r2SCAN on r2SCAN+rVV10 geometries predicts that a surface O atom (bonded to 3 Ru, and to Al of the adsorbate; 0.2 Å above the adsorbate-free surface's top heavy atom) beside reacted AlHMe2 (split into CH4Al (on O and Ru) and CH3 (on Ru)) on (2×2)-O_hcp/Ru(0001) at θ_O = 0.25 (coverage 0.99 per nm²) (remark: other products may be lower) has a Bader charge of O (ground state) of -1.19 e and a Bader charge of O (with the core hole, counting its charge) of -0.82 e. r2SCAN-D4/SMD//B3LYP-D4 predicts that the aqueous cleavage of the Ge-O bond of GeH(GeH3)2-OH (a cluster model of germanium) by F⁻ (3 further explicit waters, etchant at 1 mol/L, an alternative to the lowest path found, associative path) (remark: this method missed its lab check; rough, as a constrained structure stands in for a saddle) has a Gibbs energy barrier at 25 °C (largest rise from the reactants or any minimum reached first) of 77.2 kJ/mol. ωB97M-V//ωB97X-D3(BJ) gives the reactant complex of the gas-phase oxidative addition Rh(C2H4)Cp + HI → RhH(C2H4)CpI (singlet) (remark: not checked against measurements) an enthalpy at 298 K relative to the separated reactants of -70.9 kJ/mol. DFT (LDA) predicts that rocksalt-structured MgO ((111) film at -2% biaxial strain, space group R-3m, pseudocubic axes a ≤ b ≤ c) (remark: not checked against measurements) has a lattice constant a of 4.117 Å, a lattice constant b of 4.117 Å, a lattice constant c of 4.117 Å, a volume per formula unit of 17.44 Å³ and a largest deviation of a cell angle from 90° of 1.1 degrees. DFT (LDA) predicts that Cd-doped m-Hf$_{0.5}$Zr$_{0.5}$O$_2$ (P21/c), 3.12 cat% Cd, with 1.56% compensating O vacancies (stress-free, one quasi-random Zr16Hf15CdO63 cell) has a mean static permittivity (at fixed strain) of 18.3, a lowest principal static permittivity (at fixed strain) of 15.1, a middle principal static permittivity (at fixed strain) of 19.2 and a highest principal static permittivity (at fixed strain) of 20.6. r2SCAN + a Boltzmann size-effect model gives ScGe (Cmcm) ((111) top surface, current along [1-10], single crystal with fully diffuse surfaces) (remark: not checked against measurements; its bulk resistivity comes from a calculation that missed its lab check) a square-wire resistivity at 295 K (5 nm wide) of 126 μΩ cm, a square-wire resistivity at 295 K (10 nm wide) of 79.4 μΩ cm and a square-wire resistivity at 295 K (20 nm wide) of 56.8 μΩ cm. PBEsol on HSE06 geometries predicts that the La$_{Zr}$ defect in baddeleyite (ZrO$_2$) (charge 0, spin 1/2, about C1 symmetry, nucleus: Zr with 7 O at 2.04 to 2.26 Å, 3.18 Å from the atom with the most spin) (remark: a lower, rearranged state exists; the isotropic part is numerically unsure by about 3 MHz; the isotropic part lacks core polarization) has an isotropic ⁹¹Zr hyperfine coupling a of 4.07 MHz. PBEsol ΔSCF on r2SCAN+rVV10 geometries predicts that a C atom (bonded to H, 2 C and Mg; one of 2 alike) of intact adsorbed MgCp2 on clean a-InGaZnO$_4$ slab (coverage 0.86 per nm²) (remark: its lab check passed, but had no case like this; one small patch, and a learned potential made the glass; partly dissociated, with a bond stretched by over 18%; at best metastable, as a reacted form is lower) has a core-level C 1s binding energy (from the vacuum level of the adsorbate-free surface, calibrated to one measured line) of 289.61 eV. rev-vdW-DF2 predicts that the reaction Rh(C2H4)2Cp(g) + SiHCl3(g) + 3/2 H2(g) → RhSi(s) + CpH(g) + 2 C2H4(g) + 3 HCl(g) (remark: this method missed its lab check, putting depositions too far uphill) has an electronic reaction energy of 0.94 eV, a reaction free energy with each gas at 1 bar (200 °C) of -0.95 eV, a reaction free energy with each gas at 1 bar (300 °C) of -1.33 eV and a reaction free energy with each gas at 1 bar (400 °C) of -1.70 eV. PBE0-D3(BJ)//ωB97X-D3(BJ) predicts that gaseous WSCl4 (name: tetrachlorosulfidotungsten) (remark: not checked against measurements; an electronic state is unsure) has a vertical ionization energy of 10.47 eV. DFT-r2SCAN gives the N$_{O}$ defect in monoclinic Ga$_2$O$_3$ (in its lowest form at each charge) (remark: the supercell may bias an open shell's anisotropy; not checked against measurements) a lowest principal value of the elastic dipole (positive if it expands the crystal) (charge 0) of 0.0 eV, a middle principal value of the elastic dipole (positive if it expands the crystal) (charge 0) of 2.9 eV and a highest principal value of the elastic dipole (positive if it expands the crystal) (charge 0) of 3.7 eV. scalar-relativistic CCSD(T) gives an isolated pair of neutral Li and Lu atoms (lowest electronic state found, head-on collision, by centre-of-mass energy) (remark: not checked against measurements) a distance of closest approach (at 1 eV) of 1.960 Å, a distance of closest approach (at 3 eV) of 1.648 Å, a distance of closest approach (at 10 eV) of 1.299 Å, a distance of closest approach (at 30 eV) of 1.022 Å, a distance of closest approach (at 100 eV) of 0.739 Å and a distance of closest approach (at 300 eV) of 0.526 Å. r2SCAN ΔSCF predicts that a Si atom (bonded to 4 O at 1.60 to 1.63 Å; 5.5 Å into the amorphous SiO2 from the electrode's outer plane) in a stack of amorphous SiO2 between Ru(0001) electrodes with 1.1 more O per nm² (remark: atoms' shifts narrowly missed their lab check; one small model of the interface; the shift's zero is unsure by a few tenths of an eV; the frozen core made Si's shifts 12% too large in test molecules) has a core-level Si 2p binding-energy shift (relative to the mean line 3 to 5.5 Å from the metal in the amorphous SiO2) of -0.19 eV. DFT-r2SCAN gives O on C's site next to interstitial O in 4H-SiC (P63mc) (4H polytype, charge 0, on the C site with 4 Si at 1.89 Å, atom: Si with 1 O at 1.62 Å and 3 C at 1.85 to 1.90 Å, 1.6 Å from the defect) a Bader charge of Si (ground state) of 2.87 e and a change in the Bader charge of Si (from the perfect crystal) of 0.13 e. HISS predicts that the (H$_{i}$ + Sb$_{Si}$) complex in zinc blende SiGe (an ordered alloy, net spin 0 μB at charge +2 and 1 μB at charge +1, in a metastable form at charge +1) (remark: one charge is never the lowest (negative U); the pair isn't bound at some charges; such values missed their lab check) has a relaxation energy (charge +2, from the geometry of charge +1) of 0.10 eV, a Huang Rhys factor (charge +2, from the geometry of charge +1) of 4.4, an effective phonon energy (charge +2, along the +2/+1 configuration coordinate) of 23 meV, a relaxation energy (charge +1, from the geometry of charge +2) of 0.09 eV, a Huang Rhys factor (charge +1, from the geometry of charge +2) of 4.2 and an effective phonon energy (charge +1, along the +2/+1 configuration coordinate) of 20 meV. DD-PBE0 on HSE06 geometries gives the P$_{Si}$ defect in hafnon (HfSiO$_4$) (charge 0, spin 1/2, about C2 symmetry, nucleus: Hf with 8 O at 2.11 to 2.30 Å, 3.01 Å from the atom with the most spin, mean of 2 alike) (remark: this charge is never the stable one) a net spin on the atom (in its Voronoi cell) of 0.006 electrons. LAK on r2SCAN geometries predicts that an O atom (bonded to 2 In and 2 Zn; 3.07 Å from the defect) at an O vacancy holding one H (charge -1; as H on metal; the missing O was bonded to 2 In and 2 Zn; nearest metals Zn at 1.9 Å, Zn at 2.0 Å, In at 2.2 Å, In at 2.4 Å and Zn at 3.3 Å) in In-Zn-O in the amorphous phase (In:Zn at. ratio 1:2) (remark: such values missed their lab check; a learned potential made the glass; it may ionize in a larger cell; metals trap two of the electrons, and in HSE06 such forms are almost never as stable as charge +1) has a quadrupole coupling C_Q of ¹⁷O of 1.73 MHz. DFT-HSE06 predicts that tetragonal (P42/nmc) ZrO2 with Ti on 6.25% of the cation sites (stress-free, one quasi-random Zr30Ti2O64 cell) (remark: not checked against measurements; the cell is held, and may deform if free) has a mean optical permittivity of 4.77. PBEsol + Boltzmann transport with a constant relaxation time gives LaRh3 (R-3m) (r2SCAN structure) (remark: the same calculation in r2SCAN missed its lab check on Hall coefficients for a constant mean free path) an ordinary weak-field Hall coefficient at 295 K (negative if electron-like) (field along a) of 1.20 ×10⁻¹⁰ m³/C, an ordinary weak-field Hall coefficient at 295 K (negative if electron-like) (field along c) of 1.76 ×10⁻¹⁰ m³/C and an ordinary weak-field Hall coefficient at 295 K (negative if electron-like) (averaged over directions) of 1.38 ×10⁻¹⁰ m³/C. optB88-vdW//rev-vdW-DF2 gives *AlFI$_2$ → *AlI$_2$ + *F on the Al/Ni-terminated NiAl(110) facet (remark: the same calculation in rev-vdW-DF2 missed its lab check; a bond is so stretched that an adsorbate may be little more than its pieces) an activation barrier from the adsorbed reactant of 0.74 eV. rev-vdW-DF2 gives the reaction CH2CHCHO* → CH2CHCO* + H* on Rh(111) (remark: not checked against measurements) a reaction energy (each species adsorbed separately) of -0.25 eV. rev-vdW-DF2 gives CHCCHC adsorbed on Ir(111) a shortest bond from adsorbate C to surface Ir of 1.99 Å, a longest C-C bond length within the adsorbate of 1.45 Å and a C-H bond length within the adsorbate of 1.09 Å. DFT-PBEsol gives the bcc Mo(001) / Si-terminated fluorite CoSi2(001) junction (listed from the bottom up, matched at 13:9 surface cells, strained by up to 0.4%, each crystal's close-packed rows turned from the last one's by 34°) (remark: the same calculation in r2SCAN missed its lab check; an idealized interface) a work of adhesion (between the lower Mo and the upper CoSi2) of 4.64 J/m². rev-vdW-DF2//r2SCAN+rVV10 gives the reaction Ru(C5H5)* + H2 → RuH* + CpH on methylated amorphous SiO2 (a model of SiOCH), with 2.8 Si-CH3 and 1.4 OH per nm², carrying the product of O-H* + RuCp2 → O-Ru(C5H5)* + CpH (1.45 nm² cell) (remark: not checked against measurements; one patch of a glass that a learned potential made; the slab may have a lower form) a reaction energy (from the separated reactants to the adsorbed products) of -0.09 eV, a reaction energy (from the separated reactants to the separated products) of 3.21 eV and a desorption energy of the gaseous product of 3.29 eV.